compound; symmetry; system; theory; remark; heat of formation [eV atom⁻¹]
Hf2WAl2Ga; C2/m; -; rSCAN; doubtful: it includes the strain energy of another functional's geometry; -0.40
BaSiGe; P2/m, No. 10; 1/1 superlattice; SevenNet-l3i5 (machine-learned potential); -; -0.44
Sr₂La₂CoRh; Amm2, No. 38; 1/1 superlattice; DFT (PBEsol); -; -0.19
YCoFeSi₂; I4̄m2, No. 119; -; hybrid DFT (HSE06); doubtful: it includes the strain energy of another functional's geometry; -0.48